Simulation summary

When zircon-type YVO4(110) with an orthorhombic LaRh(111) overlayer is calculated with r²SCAN+rVV10 with HSE06 band edges (remark: this method failed a lab check: a barrier's change between two metals on one substrate), the electron barrier is 0.314 eV and the hole barrier is 4.14 eV.
We ran r²SCAN with HSE06 band edges on Si(111) contacted by NiSi (remark: this method failed a lab check: a barrier's change on adding atoms) and found that its electron barrier is 0.597 eV and its hole barrier is 0.522 eV. Experimentally, NiSi on Si has a Schottky barrier for electrons of 0.65 eV and a Schottky barrier for holes of 0.45 eV (p-type).